La2Au3AgSi4 (space group P-4m2, no. 115), neutral interstitial oxygen atom (O_i), 30-atom cell, from the pure elements; r2SCAN+rVV10; defect formation energy -2.57 eV
Hf2Co3Si4 (space group P21/c, no. 14), neutral hafnium monovacancy (V_Hf), 36-atom cell, from the pure elements; HSE (remark: doubtful: it includes the strain energy of another functional's geometry); defect formation energy 3.99 eV
Sc2Ga8Al (space group P4/mmm, no. 123), neutral aluminum monovacancy (V_Al), 44-atom cell, from the pure elements; r²SCAN (remark: doubtful); defect formation energy 0.11 eV
TiTaCo3Cu (space group R3m, no. 160), neutral titanium monovacancy (V_Ti), 24-atom cell, from the pure elements; optPBE-vdW (remark: doubtful: it includes the strain energy of another functional's geometry); defect formation energy 2.49 eV
YPt6B2 (space group P6/mmm, no. 191), neutral yttrium monovacancy (V_Y), 54-atom cell, from the pure elements; GGA-PBEsol; defect formation energy 5.58 eV
La4MnOS6 (space group P63mc), neutral S vacancy (3-fold site), 24-atom cell, from the pure elements; GGA-PBEsol (remark: not the ground state); defect formation energy 3.72 eV
Ge7Si3C4 (space group Cm), neutral Ge interstitial, 42-atom cell, from the pure elements; PET-OMat-S (machine-learned potential); defect formation energy 1.86 eV
Ga3Al2P2Sb3 (space group R3m, no. 160), neutral gallium-on-aluminum antisite (Ga_Al) (next to 3 P and 1 Sb), 30-atom cell, from the pure elements; HSE (remark: doubtful: it includes the strain energy of another functional's geometry); defect formation energy 0.37 eV